{"compound": "zinc-blende germanium carbide", "system": "ε_biax = +2% in the (001) plane", "method": "DFT (PBEsol)", "total (electronic + ionic) dielectric constant": 11.3}
{"compound": "aluminium sulfide (Al₂S₃)", "space_group": "No. 167", "method": "PBE+D2", "calculated band gap Eg [eV]": 2.46, "measured": "Al2S3 (α, P61): band gap = 4.1 eV (300 K)"}
{"compound": "antifluorite lithium telluride", "method": "DFT (PBE)", "lowest optical phonon frequency at Γ (imaginary shown as negative) [cm⁻¹]": 245.6}
{"compound": "antimony tribromide (SbBr₃)", "space_group": "No. 12", "system": "uniaxial strain ∥ [100]: -1.6%", "method": "PBE+D3(BJ)", "remark": "without LO-TO splitting", "highest optical phonon frequency at Γ [cm⁻¹]": 196}
{"compound": "Ga₂InO₆Sc", "space_group": "No. 146", "system": "uniaxial strain ∥ [11̄00]: -3.6%", "method": "hybrid DFT (HSE06)", "calculated band gap Eg [eV]": 4.54}
{"compound": "AlAs₂Ga₂P", "space_group": "No. 44", "system": "ε_biax = -0.5% in the (001) plane", "method": "DFT (PBE)", "remark": "doubtful", "⟨ε∞⟩": 11.42, "n_avg (long-wavelength limit, mean over directions)": 3.380}
{"compound": "magnesium titanate (MgTiO₃)", "space_group": "No. 99", "method": "optB88-vdW", "remark": "doubtful", "orientationally averaged effective hole mass (harmonic average) [mₑ]": 1.367}
{"compound": "Ba2CaAs2", "space_group": "Cmc21", "system": "+3.6% biaxial strain in the (001) plane", "method": "DFT (PBEsol)", "first-shell Ca bond distance (max.) [Å]": 3.055, "perpendicular strain ε⊥ along the (001) normal [%]": -4.153}
{"compound": "CdMg₂O₆Zn₃", "space_group": "No. 156", "system": "ε_biax = +2% in the (112̄0) plane", "method": "HSE06@PBE", "calculated lowest direct band-gap energy E_dir [eV]": 2.571}
{"compound": "Si₇Sn", "space_group": "No. 146", "system": "in the GeSi₇ lattice", "method": "DFT (PBE)", "density of electronic states g(E) within roughly 0.2 eV on either side of the Fermi level [states/eV per atom]": 0.131}
{"compound": "CdHg₂S₃", "space_group": "No. 156", "method": "MACE-MPA-0 (machine-learned potential)", "C44 [GPa]": 12.63, "polycrystalline Poisson's ratio ν (Hill average)": 0.364, "polycrystalline longitudinal sound velocity [km/s]": 3.320, "aggregate shear-wave velocity VS [km/s]": 1.536, "Debye temperature ΘD from the average sound velocity [K]": 172.0}
{"compound": "Sc2Al3BN6", "space_group": "Cm", "method": "DFT (PBE)", "cell volume per atom [A^3/atom]": 10.9}
{"compound": "TaZn₂", "space_group": "No. 65", "system": "uniaxial strain ∥ [001]: +0.8%", "method": "PW91", "density of electronic states g(E) within roughly 0.2 eV on either side of the Fermi level [states/eV per atom]": 0.286}
{"compound": "AlCWZr", "space_group": "No. 164", "system": "P3m1-ordered, unlike-pair fraction 17%", "method": "DFT (r2SCAN)", "density of electronic states g(E) within roughly 0.4 eV on either side of the Fermi level [states/eV per atom]": 0.367, "energy relative to the P6̄m2 ordering [meV/atom]": -1.306}
{"compound": "LiNaTe₂", "space_group": "No. 194", "system": "ε_biax = -1.5% in the (0001) plane", "method": "DFT (PBEsol)", "unit-cell parameter a [Å]": 4.704, "lattice parameter c [Å]": 11.15, "crystallographic density Dx [g/cc]": 4.434, "nearest-neighbor distance averaged over all atoms [Å]": 2.977, "shortest Li–X distance (X in the first shell) [Å]": 3.027, "first-shell Li bond distance (max.) [Å]": 3.027}
{"compound": "BaS₆Sn₂Sr", "space_group": "No. 44", "method": "DFT (PBEsol)", "remark": "without LO-TO splitting", "highest optical phonon frequency at Γ [cm⁻¹]": 337}